1. CaGa2S3Se (space group P1): hybrid DFT (HSE06) mean electron effective mass 0.30 m_e
2. rhombohedral ordered IrPTe0.75S0.25 (space group R3, #146): DFT (PBEsol) mean electron effective mass 0.58 m_e
3. tetragonal NaInGa2S4 (space group I4/m, #87): DFT (r2SCAN) mean electron effective mass 0.50 m_e
4. Cd2Zr3O8 (space group C2/m): DFT (PBEsol) mean electron effective mass 0.47 m_e
5. tetragonal CsKOsO4 (space group I-4, #82): DFT (r2SCAN) mean electron effective mass 3.61 m_e
6. monoclinic KTlAu4Nb2S8 (space group Pm, #6): vdW-DF-C09 (remark: doubtful) mean electron effective mass 0.69 m_e
7. rhombohedral InGa5NP4As (space group R3, #146): DFT (r2SCAN) mean electron effective mass 0.09 m_e
8. tetragonal RbInS2 (space group I-4m2, #119): DFT (PBEsol) mean electron effective mass 0.22 m_e
9. Sr2OBr2 (space group Ibam): DFT (r2SCAN) mean electron effective mass 0.35 m_e
10. triclinic ordered AlTe0.75Se0.25At (space group P1, #1): TASK (remark: doubtful) mean electron effective mass 0.40 m_e
11. rhombohedral Ba2AgP (space group R3m, #160): WC mean electron effective mass 0.33 m_e
12. In2AlGaS4 (space group P1): DFT (r2SCAN) mean electron effective mass 0.33 m_e